Simulation summary

DFT-HSE06 gives Nd2Ni2Al (Immm) a density of states within about 0.2 eV of the Fermi level of 0.558 states/eV per atom, a spin polarisation near the Fermi level of 9.11 % and a largest spin moment on one atom of 3.072 μB.
HISS gives La3Cu2Zn (P4/mmm) a density of states within about 0.2 eV of the Fermi level of 0.703 states/eV per atom.